DFT results

MACE-MPA-0 (machine-learned potential) gives HfTi5N6 (C2/m) a formation energy of -1.8 eV/atom.